Calculations on an O atom (bonded to 1 In, 1 Ga and 2 Zn; 3.89 Å from the defect) at interstitial H (charge -1; as a hydroxyl; nearest metals Ga at 2.5 Å, Ga at 2.7 Å, In at 2.8 Å, Ga at 3.2 Å and Zn at 3.2 Å) in amorphous InGaZnO4 with HSE06 on r2SCAN geometries (remark: such values missed their lab check; a learned potential made the glass; it may ionize in a larger cell; metals trap two of the electrons, and in HSE06 such forms are almost never as stable as charge +1; includes a lasting rearrangement of the glass) yield a nuclear quadrupole coupling constant C_Q of ¹⁷O of 3.32 MHz.